Crystal  Case  Method  Remark  Result
α-cristobalite SiO2(101) surface with 4.9 single silanol groups per nm²  band of the Si-O stretch of OH bonded to Si (mixed with the motion of the slab's own bonds; bend of OH bonded to Si; the higher in wavenumber of 2 such; 6 modes per cell) at the reacting site before the step O-MoOCl3* + H2O → O-MoOCl2(OH)* + HCl (earlier: MoOCl4 binds at O-H and loses Cl as HCl), 1.6 nm² cell  r²SCAN+rVV10  such values missed their lab check in r2SCAN+rVV10  lowest harmonic frequency in the band 938 cm⁻¹; upper end of the band's harmonic frequency range 989 cm⁻¹; harmonic frequency (E ⊥ surface) 978 cm⁻¹; IR frequency in the harmonic approximation, with the E-field along the surface 964 cm⁻¹
β-Si3N4(0001) (NH2: 6.0 nm⁻², NH: 6.0 nm⁻²)  band of the antisymmetric N-H stretch of weakly hydrogen-bonded NH2 bonded to Si (5 modes per cell) at the reacting site before the step N-MoF5* + NH3 → N-MoF4(NH2)* + HF (earlier: MoF6 binds at N-H and loses F as HF; one surface proton had also moved), 1.5 nm² cell  r²SCAN+rVV10  such values missed their lab check in r2SCAN+rVV10  lowest harmonic frequency in the band 3587 cm⁻¹; upper end of the band's harmonic frequency range 3631 cm⁻¹